formula & system & theory & remark & ⁶⁹Ga isotropic hyperfine coupling [MHz] & axial hyperfine coupling constant b of ⁶⁹Ga (with A∥ = a + 2b) [MHz] \\
\hline
gallium mononitride & vacancy-Zn pair (V$_{N}$–Zn$_{Ga}$), charge +1, spin 1/2, about Cs symmetry, nucleus: Ga with 3 N at 1.90 Å, with the most spin, mean of 2 alike & DD-PBE0 on HSE06 geometries & this charge is never the stable one; the isotropic part lacks core polarization & 146 & 33.9 \\
monoclinic gallium sesquioxide & Li-Be pair (Li$_{i}$–Be$_{Ga}$), charge +1, spin 1/2, on the Ga site with 4 O at a mean 1.84 Å, about Cs symmetry, nucleus: Ga with 5 O at 1.82 to 1.99 Å and 1 Li at 2.36 Å, 2.35 Å from the atom with the most spin & HSE06 & the isotropic part lacks core polarization & -89.6 & 2.30 \\